DFT (LDA) run on Ti2Fe4SnC (space group P4/mmm, no. 123) (remark: doubtful: the cell and its end members may not have kept one structure) finished: E_mix (ref. TiFe2Sn and TiFe2C, both Fm-3m) = 148.7 meV atom⁻¹